Simulation summary

Calculations on Al7InN4P4 (Cm) with DFT-PBE yield a mean separation ⟨d⟩ between indium and its 2 closest neighbors of 2.191 Å and a mean separation ⟨d⟩ between aluminum and its 2 closest neighbors of 1.971 Å. With DFT-PBEsol, we obtain for In2B4N3P3 (Cm) a mean separation ⟨d⟩ between indium and its 2 closest neighbors of 2.169 Å.